[r2SCAN+rVV10] amorphous HfO2 with 6.7 OH per nm², bis(tert-butylimido)bis(dimethylamido)molybdenum adsorbed, 2.39 nm² cell (remark: one patch of a glass that a learned potential made): d_min(N_molecule–Hf_surface) = 2.47 Å, d_min(Mo_molecule–O_surface) = 2.32 Å, Δd_max(Mo–N)/d0 upon adsorption = 8 %, net molecular charge in the adsorbed state (Bader partitioning) = 0.07 e